Computed values

crystal, space group, case, theory, remark, surface energy σ [J/m2]
Mo5N6, P6_3/mcm, (11-22)-oriented surface, r²SCAN, -, 2.09
Pt2AuGa, P4/mmm, (103)-oriented surface, r²SCAN, -, 1.28
SrSn, Cmcm, (111)-oriented surface, GGA-PBE, -, 0.47
Pd8P, P4/nmm, (112)-oriented surface, r²SCAN, -, 1.62
CaBeGe, P4/nmm, (001) surface, r²SCAN+rVV10, -, 0.57
KNi3Sn5, P6/mmm, "(0001) surface, another cut, no spin", GGA-PBE, -, 0.28
half-Heusler VRuSb, F-43m, (111) surface, r²SCAN+rVV10, may be polar, 2.12
RbPd2P2, I4/mmm, (103)-oriented surface, GGA-PBE, perhaps lowered by a distortion, 0.38
CaSnS3, C2/c, (110)-oriented surface, r²SCAN+rVV10, -, 0.50
ScAuSi, P-6m2, (0001)-oriented surface, GGA-PBE, -, 1.26
Zr11Te8, C2/m, (101)-oriented surface, r²SCAN+rVV10, -, 0.41
LuRhBi, F-43m, (110)-oriented surface, r²SCAN+rVV10, -, 1.34
Lu2CdS4, Pnma, (101)-oriented surface, r²SCAN+rVV10, -, 0.89
nickel dioxide, Pnnm, "(010)-oriented surface, NM calculation", r²SCAN, -, 1.25
Ba2Pd2Cd, Immm, (011)-oriented surface, r²SCAN, -, 0.45
Ba2PdSb, Fm-3m, (311)-oriented surface, r²SCAN, -, 0.18
BaPdHg, P6_3/mmc, (10-12)-oriented surface, r²SCAN, -, 0.51
NaLiPtSb, F-43m, (110) surface, r²SCAN+rVV10, -, 0.57
molybdenum dinitride, P6_3/mmc, (10-12)-oriented surface, r²SCAN, -, 2.68
Sr2PtAu, Fm-3m, (111) surface, r²SCAN, -, 0.65
Y2CuO2I3, P2_1/m, "(001)-oriented surface, different surface termination", r²SCAN+rVV10, -, 0.42
BaAg, Pnma, (102)-oriented surface, r²SCAN, -, 0.43
LaNiGe2, Cmcm, "(131)-oriented surface, NM calculation", r²SCAN, -, 1.09
thorium nitride fluoride, Pnma, (101)-oriented surface, r²SCAN, -, 0.87